1. Tb2Os3Si5 (#128): r2SCAN mean atoms-in-molecules (AIM) charge on Tb 1.57 e, mean atoms-in-molecules (AIM) charge on Os -1.48 e, mean atoms-in-molecules (AIM) charge on Si 0.26 e
2. Cs2LiPbBr5 (#36): r2SCAN+rVV10 mean atoms-in-molecules (AIM) charge on Cs 0.84 e, mean atoms-in-molecules (AIM) charge on Li 0.90 e, mean atoms-in-molecules (AIM) charge on Pb 1.19 e, mean atoms-in-molecules (AIM) charge on Br -0.75 e
3. Cs2NaLi3Sb2 (#6): r2SCAN+rVV10 mean atoms-in-molecules (AIM) charge on Cs 0.66 e, mean atoms-in-molecules (AIM) charge on Na 0.76 e, mean atoms-in-molecules (AIM) charge on Li 0.86 e, mean atoms-in-molecules (AIM) charge on Sb -2.33 e
4. Mg4In2Ga5 (P2/m): r2SCAN mean atoms-in-molecules (AIM) charge on Mg 1.53 e, mean atoms-in-molecules (AIM) charge on In -0.47 e, mean atoms-in-molecules (AIM) charge on Ga -1.04 e
5. VO(HPO4)·2H2O (#14): r2SCAN+U+rVV10 mean atoms-in-molecules (AIM) charge on V 2.23 e, mean atoms-in-molecules (AIM) charge on H 0.65 e, mean atoms-in-molecules (AIM) charge on P 3.89 e, mean atoms-in-molecules (AIM) charge on O -1.34 e
6. PdTi3S6 (P-31c): r2SCAN mean atoms-in-molecules (AIM) charge on Pd 0.41 e, mean atoms-in-molecules (AIM) charge on Ti 1.79 e, mean atoms-in-molecules (AIM) charge on S -0.96 e
7. La5YAl6 (#71): r2SCAN mean atoms-in-molecules (AIM) charge on La 1.08 e, mean atoms-in-molecules (AIM) charge on Y 1.40 e, mean atoms-in-molecules (AIM) charge on Al -1.13 e
8. Fe2CrO4 (#76): r2SCAN+U mean atoms-in-molecules (AIM) charge on Fe 1.64 e, mean atoms-in-molecules (AIM) charge on Cr 1.88 e, mean atoms-in-molecules (AIM) charge on O -1.29 e